Simulation summary

Crystal  Space group  Method  Result  observed
LiTlMoO4  P63  HSE06  calculated Eg^dir 5.07 eV  -
NaTl2MoF6  Fm-3m  HSE06  calculated Eg^dir 2.90 eV  -
HgSe  R-3  HSE06  calculated Eg^dir 2.10 eV  HgSe (F-43m): band gap 0.0 eV (zero-gap material)
La2Be2O5  Ima2  HSE06  calculated Eg^dir 4.88 eV  -
rhombohedral perovskite lanthanum aluminium oxide  -  HSE06  calculated Eg^dir 5.52 eV; density ρ 6.55 g/cm^3; E_compound − E_competing phases -44 meV/atom  band gap 5.6 eV (perovskite), density 6.532 g/cm³ (perovskite, from unit-cell volume)
Cs3SrInPb3  Cmc21  HSE06  calculated Eg^dir 0.90 eV  -
manganese(III) arsenate (MnAsO4)  P21/c  r2SCAN  calculated Eg^dir 0.96 eV  -
BeScAlS4  Pnma  r2SCANh  calculated Eg^dir 2.56 eV; density ρ 2.55 g/cm^3  -
CsBr2F  Cmcm  r2SCAN+rVV10  calculated Eg^dir 2.40 eV  -
KTl2TaTe4  I-42m  HSE06  calculated Eg^dir 2.15 eV  -
thallous tungstate (Tl2WO4)  P-3m1  HSE06  calculated Eg^dir 4.24 eV  -
Ba2ZnO3  Cmcm  r2SCAN  calculated Eg^dir 2.35 eV  -
tetragonal yttrium orthoniobate  I41/a  r2SCAN  calculated Eg^dir 4.52 eV  YNbO4 (C2/c): band gap 4.1 eV
Na2ScInBr6  Cmc21  HSE06  calculated Eg^dir 2.50 eV  -
lithium aluminum ditelluride (LiAlTe2)  R3m  HSE06  calculated Eg^dir 1.10 eV  -
manganese(II) selenite (MnSeO3)  Pnma  r2SCAN+U+rVV10  calculated Eg^dir 3.68 eV  -
Cs2LiCoF6  P-3m1  HSE06  calculated Eg^dir 5.48 eV  -
barium dihydroxide (Ba(OH)2)  Pnma  r2SCAN  calculated Eg^dir 4.72 eV  -
Li2MgMn3O8  R-3m  r2SCAN+U  calculated Eg^dir 2.57 eV  -
Cu6TaVS8  P-4m2  HSE06  calculated Eg^dir 2.35 eV  -
KNiO2  C2/c  r2SCAN  calculated Eg^dir 0.75 eV  -
Ba2CdAs2  Ibam  HSE06  calculated Eg^dir 1.42 eV  -
BaAg2S2  P-3m1  HSE06  calculated Eg^dir 1.97 eV; density ρ 5.72 g/cm^3; E_compound − E_competing phases 25 meV/atom  -
K2AgTaSe4  Fddd  HSEsol  calculated Eg^dir 2.83 eV; calculated band-gap energy (incl. SOC) 2.82 eV; density ρ 4.72 g/cm^3; E_compound − E_competing phases -12 meV/atom  -